DFT results

With HSE06 ΔSCF on r2SCAN+rVV10 geometries, we obtain for an O atom (bonded to H and C, and to Al of the surface) of intact adsorbed acetylacetone (enol) on bare amorphous Al2O3 (coverage 0.90 per nm²) (remark: not checked against measurements; one small patch, and a learned potential made the glass; at best metastable, as a reacted form is lower) a ΔBE of O 1s with respect to O bonded to H and C in isolated gas-phase acetylacetone of 0.65 eV.

With HSE06 ΔSCF on r2SCAN geometries, we obtain for an O atom (of a hydroxyl; neighbours Zn at 2.02 Å (which has 5 O), In at 2.17 Å (5 O), In at 2.54 Å (6 O); H at 1.007 Å; 1.01 Å from the defect) at interstitial H (charge -1; as a hydroxyl; nearest metals Zn at 2.3 Å, In at 2.6 Å, Ga at 2.8 Å, In at 2.9 Å and Zn at 3.0 Å) in amorphous multicomponent oxide with In, Ga and Zn cations in a mole ratio of 5:1:3 (remark: a learned potential made the glass; it may ionize in a larger cell; metals trap two of the electrons, and in HSE06 such forms are almost never as stable as charge +1; without the cell's charged background, about 0.2 eV higher per unit of positive charge) a ΔBE(O 1s) relative to the O mean in the defect-free film of 0.97 eV.

Calculations on an O atom (of a hydroxyl; neighbours In at 2.18 Å (which has 5 O), In at 2.18 Å (6 O); H at 0.968 Å; 0.97 Å from the defect) at interstitial H (charge -1; as a hydroxyl; nearest metals In at 2.5 Å, In at 2.6 Å, In at 2.7 Å, Ga at 2.8 Å and Ga at 3.1 Å) in amorphous In-Ga oxide (In:Ga = 2:1) with r2SCAN ΔSCF (remark: a learned potential made the glass; metals trap two of the electrons, and in HSE06 such forms are almost never as stable as charge +1; includes a lasting rearrangement of the glass; without the cell's charged background, about 0.2 eV higher per unit of positive charge) yield a ΔBE(O 1s) relative to the O mean in the defect-free film of 1.42 eV.

With r2SCAN ΔSCF, we obtain for an O atom (of a hydroxyl; neighbours Zn at 2.20 Å (which has 4 O), In at 2.24 Å (6 O), In at 2.26 Å (5 O); H at 0.968 Å; 0.97 Å from the defect) at interstitial H (charge -1; as a hydroxyl; nearest metals In at 2.6 Å, Zn at 2.6 Å, In at 2.7 Å, Ga at 2.8 Å and Ga at 3.0 Å) in amorphous multicomponent oxide with In, Ga and Zn cations in a mole ratio of 3:2:1 (remark: a learned potential made the glass; it may ionize in a larger cell; metals trap two of the electrons, and in HSE06 such forms are almost never as stable as charge +1; without the cell's charged background, about 0.2 eV higher per unit of positive charge) a ΔBE(O 1s) relative to the O mean in the defect-free film of 1.44 eV.